We ran DFT-PBE on a two-dimensional crystal of Sn2ZrSeS5 (remark: doubtful: it includes the strain energy of another functional's geometry) and found that its energy of mixing from ZrSn2S6 and ZrSn2Se6 as such sheets is -6.504 meV/atom.
When a two-dimensional crystal of Sn2ZrSe3S3 is calculated with rSCAN (remark: doubtful: it includes the strain energy of another functional's geometry), the energy of mixing from ZrSn2S6 and ZrSn2Se6 as such sheets is -5.776 meV/atom.